At the RPBE level, Nb5 cluster on Al(111) (lowest-energy geometry found, no chemical reaction with the support) (remark: the same calculation in r2SCAN+rVV10 missed its lab check; rests on an intact structure that is metastable against reacting with the surface) shows a binding energy per atom against isolated adatoms (positive if bound) of 1.46 eV, an energy to detach one atom as an isolated adatom of 1.69 eV, an energy per atom relative to the bulk metal of 1.33 eV and a binding energy per atom against free atoms (positive if bound) of 5.05 eV.